At the HSE06 level, KY2NbO6 (C2/m, no. 12) shows a mean distance from the Y site to its first shell of neighbours of 2.374 Å.

At the r²SCAN level, CaY2S3O (Cm, no. 8) shows a mean distance from the Y site to its first shell of neighbours of 2.547 Å.